First-principles data

carborundum (P-6m2, #187), under uniaxial strain of +1% in the [11-20] direction
functional: r²SCAN+rVV10
a: 3.079 Å
cell length c: 6.822 Å
ρ_calc: 2.362 g cm⁻³
nearest-neighbor distance averaged over all atoms: 1.779 Å
minimum first-shell distance around C: 1.779 Å
distance from C to its farthest first-shell neighbor: 1.786 Å
experimental value: unstrained SiC (6H, P63mc): density = 3.21 g/cm³

In₄PAsSb₂ (Pmm2, #25), +1% (001) biaxial strain
functional: DFT (r2SCAN)
a: 4.492 Å
b: 4.492 Å
cell length c: 12.38 Å
ρ_calc: 5.375 g cm⁻³
nearest-neighbor distance averaged over all atoms: 2.707 Å
minimum first-shell distance around As: 2.676 Å

Sr2Bi3 (C2/m)
functional: DFT-PBEsol
a: 9.130 Å
b: 9.522 Å
cell length c: 4.560 Å
ρ_calc: 7.744 g cm⁻³
nearest-neighbor distance averaged over all atoms: 3.335 Å
average bond length from Sr to its 8 closest atoms: 3.508 Å

SnSiO4 (I-4)
functional: hybrid DFT (HSE06)
a: 5.315 Å
cell length c: 7.833 Å
ρ_calc: 3.164 g cm⁻³
nearest-neighbor distance averaged over all atoms: 1.672 Å
minimum first-shell distance around O: 1.621 Å
distance from O to its farthest first-shell neighbor: 1.621 Å